First-principles data

SrPb2O2I2 (C2/m, no. 12), ε_biax = +3% in the (001) plane by rVV10 → min. optical phonon freq. at Γ (imag. as negative) 33.25 1/cm
FrK3F4 (Cmmm) by PET-MAD-S 1.6 (machine-learned potential) → min. optical phonon freq. at Γ (imag. as negative) 46.39 1/cm
CaNiSn (P4/nmm, no. 129), in the unit cell of CaNiGe by PET-OMat-S (machine-learned potential) → min. optical phonon freq. at Γ (imag. as negative) 54.24 1/cm
α-stannous sulfide, under uniaxial strain of -2.25% in the [010] direction by hybrid DFT (HSE06) → min. optical phonon freq. at Γ (imag. as negative) 37.82 1/cm
Li2InGaSe4 (I-4), +3% uniaxial strain along [001], other dimensions held by DFT (r2SCAN) → min. optical phonon freq. at Γ (imag. as negative) 70.68 1/cm, average high-frequency dielectric constant 5.334, long-wavelength index of refraction (isotropic average) 2.310, linear birefringence (e-ray index minus o-ray index) 0.107
tetragonal potassium azide (I4/mcm, no. 140) by DFT (r2SCAN) → min. optical phonon freq. at Γ (imag. as negative) 103.1 1/cm, average high-frequency dielectric constant 2.480, long-wavelength index of refraction (isotropic average) 1.575, linear birefringence (e-ray index minus o-ray index) -0.222 [expt.: electronic permittivity 2.3, size of the birefringence 0.14 (at 589 nm, approximate value)]
ScAl4N5 (I-4m2, no. 119), under uniaxial strain of -2.25% in the [100] direction by DFT (PBEsol) → min. optical phonon freq. at Γ (imag. as negative) 128.1 1/cm, average lattice thermal conductivity at 300 K 90.81 W/(m K), lattice thermal conductivity perpendicular to the c axis at 300 K 117.8 W/(m K), isotopically pure lattice thermal conductivity κ_pure at 300 K, averaged over x, y and z 90.88 W/(m K)
infinite-layer SrCuO2 (P4/mmm, no. 123), under uniaxial strain of +0.75% in the [100] direction by HSEsol → min. optical phonon freq. at Γ (imag. as negative) 157.5 1/cm
Eu2FeH6 (Fm-3m, no. 225), ε_biax = +1% in the (001) plane by PBEsol+U → min. optical phonon freq. at Γ (imag. as negative) 103.7 1/cm
In6Si5 (R-3c) by DFT (r2SCAN) → min. optical phonon freq. at Γ (imag. as negative) 47.06 1/cm
Mg7Sn (Fm-3m) by SOGGA → min. optical phonon freq. at Γ (imag. as negative) 93.74 1/cm
La3ZnCd2 (P4/mmm) by DFT (r2SCAN) → min. optical phonon freq. at Γ (imag. as negative) 56.01 1/cm